First-principles data

- (11-20) 2H delafossite YCuO2 surface, 7.0 Å thick film: DFT-LDA CBM depth below vacuum 2.38 eV